* m-zirconia, Sr substitutional on Zr (Sr_Zr), charge -1, spin 1/2, about C1 symmetry, nucleus: Zr with 7 O at 2.05 to 2.26 Å, 6.83 Å from the atom with the most spin: DFT-HSE06 (remark: this charge is never the stable one; the isotropic part is numerically unsure by about 3 MHz; the isotropic part lacks core polarization) a_iso(⁹¹Zr) -1.60 MHz
* zircon (ZrSiO4), H interstitial defect neighboring a vacancy on the O sublattice (H_i–V_O), charge -2, spin 1/2, about C1 symmetry, nucleus: Zr with 1 H at 2.02 Å and 7 O at 2.11 to 2.33 Å, 3.15 Å from the atom with the most spin: r2SCAN on HSE06 geometries (remark: hardly checked against measurements for such a metal; much of the isotropic part may be the PAW potential's error; the isotropic part is numerically unsure by about 3 MHz; the orbital term is left out, and may be large; the isotropic part lacks core polarization; in a test radical the isotropic part was over 25% off the all-electron value) a_iso(⁹¹Zr) -13.1 MHz
* baddeleyite-type hafnium oxide, Zr substitutional on Hf neighboring a La substitutional on Hf (Zr_Hf–La_Hf), charge +1, spin 1, about C1 symmetry, nucleus: Zr with 7 O at 2.05 to 2.20 Å, part of the defect, 2.05 Å from the atom with the most spin: DD-PBE0 on HSE06 geometries (remark: the isotropic part is numerically unsure by about 3 MHz; the isotropic part lacks core polarization) a_iso(⁹¹Zr) 6.28 MHz
* ordered Hf0.5Zr0.5O2 [Pc, #7], Ti substitutional on Hf neighboring an Al substitutional on Zr (Ti_Hf–Al_Zr), polar orthorhombic phase, Hf and Zr in alternate (001) planes, charge 0, spin 1/2, about C1 symmetry, nucleus: Zr with 7 O at 2.03 to 2.30 Å, 3.69 Å from the atom with the most spin: DFT-HSE06 (remark: a lower, rearranged state exists; the isotropic part is numerically unsure by about 3 MHz; the isotropic part lacks core polarization) a_iso(⁹¹Zr) 2.00 MHz
* alpha-Al2O3 [R-3c], Hf on Al's site next to Zr on Al's site, charge +1, spin 1/2, about C3 symmetry, nucleus: Zr with 6 O at 2.02 to 2.18 Å, part of the defect and with the most spin: DFT-HSE06 (remark: hardly checked against measurements for such a metal; much of the isotropic part may be the PAW potential's error; the isotropic part is numerically unsure by about 3 MHz; the orbital term is left out, and may be large; the isotropic part lacks core polarization) a_iso(⁹¹Zr) 27.7 MHz
* wurtzite aluminum nitride, Zr substitutional on Al neighboring a Sc substitutional on Al (Zr_Al–Sc_Al), charge -1, spin 1, about Cs symmetry, nucleus: Zr with 5 N at 2.09 to 2.71 Å, part of the defect and with the most spin: r2SCAN on HSE06 geometries (remark: hardly checked against measurements for such a metal; much of the isotropic part may be the PAW potential's error; the isotropic part is numerically unsure by about 3 MHz; the orbital term is left out, and may be large; the isotropic part lacks core polarization; in a test radical the isotropic part was over 25% off the all-electron value) a_iso(⁹¹Zr) 4.92 MHz